Task: estimate the r2SCAN+rVV10 result for one He atom in Al2O3 glass (at one cell's bottleneck, in a ring of 4 Al and 4 O atoms, centred 1.82 Å from the nearest atom of the undisturbed glass, closest contact He to O 1.96 Å, at the transition state) (remark: a learned potential made the glass).
Answer: Bader charge of He -0.06 e, largest displacement of an atom of the glass 0.20 Å and strain energy of the glass 0.32 eV

Q: What does r2SCAN+rVV10 give for one He atom in Al3O3N glass (at one cell's bottleneck, in a ring of 4 Al, 1 N and 3 O atoms, centred 1.7 Å from the nearest atom of the undisturbed glass, closest contact He to Al 1.87 Å, at the transition state) (remark: a learned potential made the glass)?
A: The Bader charge of He is -0.07 e, the largest displacement of an atom of the glass is 0.27 Å and the strain energy of the glass is 0.29 eV.

Task: estimate the r2SCAN+rVV10 result for one He atom in amorphous ZrSiO4 (at one cell's lowest site, centred 2.56 Å from the nearest atom of the undisturbed glass, closest contact He to O 2.63 Å, at rest) (remark: a learned potential made the glass).
Answer: Bader charge of He -0.02 e, largest displacement of an atom of the glass 0.09 Å and strain energy of the glass 0.01 eV

Task: estimate the r2SCAN+rVV10 result for one He atom in non-crystalline silicon oxycarbide containing 9 atom % C but no H (simulation cell Si42C10O64) (at one cell's lowest site, centred 2.97 Å from the nearest atom of the undisturbed glass, closest contacts He to O 2.98 Å and He to O 2.98 Å, at rest) (remark: the glass is a bond-switching model).
Answer: Bader charge of He -0.01 e, largest displacement of an atom of the glass 0.01 Å and strain energy of the glass 0.00 eV

Task: estimate the r2SCAN+rVV10 result for one He atom in Al2SiO5 glass (at one cell's lowest site, centred 2.55 Å from the nearest atom of the undisturbed glass, closest contact He to O 2.58 Å, at rest) (remark: a learned potential made the glass).
Answer: Bader charge of He -0.02 e, largest displacement of an atom of the glass 0.03 Å and strain energy of the glass 0.00 eV

Q: What does r2SCAN+rVV10 give for one He atom in organosilicate glass (SiCOH) with 25% of its bridges as Si-CH2-Si (Si32C16O48H32 model) (at one cell's bottleneck, in a ring of 8 Si, 2 C and 6 O atoms, centred 1.22 Å from the nearest atom of the undisturbed glass, closest contact He to H 2.13 Å, at the transition state) (remark: the glass is a bond-switching model)?
A: The Bader charge of He is -0.02 e, the largest displacement of an atom of the glass is 1.05 Å and the strain energy of the glass is 0.13 eV.

Q: What does r2SCAN+rVV10 give for one He atom in borophosphosilicate glass with three B and two P to 14 Si (modelled as Si28B6P4O75) (at one cell's bottleneck, in a ring of 5 Si, 3 B, 1 P and 9 O atoms, centred 1.91 Å from the nearest atom of the undisturbed glass, closest contact He to B 2.22 Å, at the transition state) (remark: the glass is a bond-switching model)?
A: The Bader charge of He is -0.02 e, the largest displacement of an atom of the glass is 0.41 Å and the strain energy of the glass is 0.12 eV.

Task: estimate the r2SCAN+rVV10 result for one He atom in amorphous Si4O5N2 (at one cell's bottleneck, in a ring of 8 Si, 3 N and 5 O atoms, centred 1.98 Å from the nearest atom of the undisturbed glass, closest contact He to O 2.21 Å, at the transition state) (remark: a learned potential made the glass).
Answer: Bader charge of He -0.03 e, largest displacement of an atom of the glass 0.28 Å and strain energy of the glass 0.12 eV

Task: estimate the r2SCAN+rVV10 result for one He atom in low-k organosilicate glass (SiCOH) with a 2:3 CH3:Si ratio (Si27C18O45H54 supercell) (at one cell's bottleneck, centred 2.26 Å from the nearest atom of the undisturbed glass, closest contact He to H 2.45 Å, at the transition state) (remark: the glass is a bond-switching model; what the saddle joins is unconfirmed; the barrier is only a lower bound for its path).
Answer: Bader charge of He -0.01 e, largest displacement of an atom of the glass 0.37 Å and strain energy of the glass 0.02 eV

Q: What does r2SCAN meta-GGA give for He diffusing interstitially in Rh [Fm-3m] (at the highest saddle for diffusion in three dimensions, He next to 4 Rh)?
A: The Bader charge of He is -0.10 e and the Bader volume of He is 3.2 Å³.

Task: estimate the r2SCAN+rVV10 result for one He atom in Nb2O5 glass (at one cell's bottleneck, in a ring of 6 Nb and 6 O atoms, centred 2.08 Å from the nearest atom of the undisturbed glass, closest contact He to O 2.35 Å, at the transition state) (remark: a learned potential made the glass).
Answer: Bader charge of He -0.02 e, largest displacement of an atom of the glass 0.34 Å and strain energy of the glass 0.04 eV

Task: estimate the r2SCAN+rVV10 result for one He atom in P2O5-SiO2 glass with an atomic ratio Si:P of 8:1 (model composition Si32P4O74) (at one cell's lowest site, centred 2.97 Å from the nearest atom of the undisturbed glass, closest contact He to O 2.98 Å, at rest) (remark: the glass is a bond-switching model).
Answer: Bader charge of He -0.01 e, largest displacement of an atom of the glass 0.02 Å and strain energy of the glass 0.00 eV

Task: estimate the r2SCAN+rVV10 result for one He atom in Si2N2O glass (at one cell's bottleneck, in a ring of 6 Si, 4 N and 2 O atoms, centred 1.88 Å from the nearest atom of the undisturbed glass, closest contact He to O 2.02 Å, at the transition state) (remark: a learned potential made the glass).
Answer: Bader charge of He -0.05 e, largest displacement of an atom of the glass 0.14 Å and strain energy of the glass 0.15 eV

Task: estimate the r2SCAN+rVV10 result for one He atom in FSG dielectric (SiOF) with [F] = 7 at.% (Si36F8O68) (at one cell's lowest site, centred 3.16 Å from the nearest atom of the undisturbed glass, closest contact He to O 3.16 Å, at rest) (remark: the glass is a bond-switching model).
Answer: Bader charge of He -0.01 e, largest displacement of an atom of the glass 0.01 Å and strain energy of the glass 0.00 eV

Task: estimate the r2SCAN meta-GGA result for He interstitial at the (111) CTB in AsIn [F-43m] (a rotation twin, charge 0).
Answer: Bader charge of He (on the lowest site in the fault) -0.06 e, distance from He to its nearest atom (on the lowest site in the fault) 2.829 Å, Bader charge of He (far from the fault) -0.07 e, distance from He to its nearest atom (far from the fault) 2.703 Å and relaxation volume (far from the fault) 4.0 Å³

Task: estimate the r2SCAN+rVV10 result for one He atom in sp²-bonded amorphous phase of BN (at one cell's lowest site, centred 2.76 Å from the nearest atom of the undisturbed glass, closest contact He to B 2.76 Å, at rest) (remark: the glass is a bond-switching model).
Answer: Bader charge of He -0.02 e, largest displacement of an atom of the glass 0.02 Å and strain energy of the glass 0.00 eV

Q: What does r2SCAN meta-GGA give for He trapped at a vacancy of Al in RuAl [Pm-3m] (He next to 7 Al and 7 Ru, one Ru atom moved from its own site to a site of Al)?
A: The Bader charge of He is -0.12 e and the Bader volume of He is 5.5 Å³.

Task: estimate the r2SCAN+rVV10 result for one He atom in amorphous SiO2 of low density (at one cell's lowest site, centred 3.17 Å from the nearest atom of the undisturbed glass, closest contact He to O 3.17 Å, at rest) (remark: the glass is a bond-switching model).
Answer: Bader charge of He 0.00 e, largest displacement of an atom of the glass 0.02 Å and strain energy of the glass 0.00 eV

Q: What does r2SCAN+rVV10 give for one He atom in amorphous AlN (at one cell's bottleneck, in a ring of 4 Al and 4 N atoms, centred 1.26 Å from the nearest atom of the undisturbed glass, closest contact He to Al 2.00 Å, at the transition state) (remark: a learned potential made the glass; bonds of the glass change)?
A: The Bader charge of He is -0.09 e, the largest displacement of an atom of the glass is 0.95 Å and the strain energy of the glass is 0.91 eV.

Task: estimate the r2SCAN meta-GGA result for interstitial He atom at an intrinsic stacking fault (ISF) on (111) in Ir [Fm-3m].
Answer: Bader charge of He (on the lowest site in the fault) -0.09 e, distance from He to its nearest atom (on the lowest site in the fault) 1.832 Å, Bader charge of He (far from the fault) -0.10 e, distance from He to its nearest atom (far from the fault) 1.757 Å and relaxation volume (far from the fault) 7.6 Å³

Task: estimate the r2SCAN meta-GGA result for the He interstitial at the (10-10) IDB* inversion domain boundary in OZn [P63mc] (charge 0).
Answer: Bader charge of He (on the lowest site in the fault) -0.05 e, distance from He to its nearest atom (on the lowest site in the fault) 2.2 Å, Bader charge of He (far from the fault) -0.05 e, distance from He to its nearest atom (far from the fault) 2.143 Å and relaxation volume (far from the fault) 3.2 Å³

Q: What does r2SCAN+rVV10 give for one He atom in HfAl2O5 glass (at one cell's bottleneck, in a ring of 2 Al, 3 Hf and 5 O atoms, centred 1.63 Å from the nearest atom of the undisturbed glass, closest contact He to O 1.99 Å, at the transition state) (remark: a learned potential made the glass)?
A: The Bader charge of He is -0.04 e, the largest displacement of an atom of the glass is 0.43 Å and the strain energy of the glass is 0.44 eV.

Task: estimate the r2SCAN meta-GGA result for an interstitial helium atom at an extrinsic-type stacking fault lying in the (111) plane of Cu [Fm-3m].
Answer: Bader charge of He (on the lowest site in the fault) -0.11 e, distance from He to its nearest atom (on the lowest site in the fault) 1.82 Å, Bader charge of He (far from the fault) -0.11 e, distance from He to its nearest atom (far from the fault) 1.818 Å and relaxation volume (far from the fault) 10.9 Å³